At the r2SCAN with HSE06 band edges level, a vanadium antisite on the magnesium site in brannerite-type MgV2O6 (C2/m) (at the defect's most favorable μ limit) shows a formation energy for E_F in the middle of the band gap of 0.07 eV. According to r2SCAN with HSE06 band edges, interstitial Sc in Sc2SeS2 (Immm) (in the growth that favours it most) (remark: further charges may be stable) has a formation energy for E_F in the middle of the band gap of -1.04 eV. At the r2SCAN with HSE06 band edges level, N_Se in pyrite-type MgSe2 (Pa-3) (at the defect's most favorable μ limit) (remark: further charges may be stable) shows a formation energy for E_F in the middle of the band gap of 3.34 eV. According to r2SCAN+rVV10 with HSE06 band edges, F on Se's site in HgZnSe2 (Pna21) (site 4a at 0.07 0.61 0.65, in the growth that favours it most) has a formation energy for E_F in the middle of the band gap of 0.76 eV.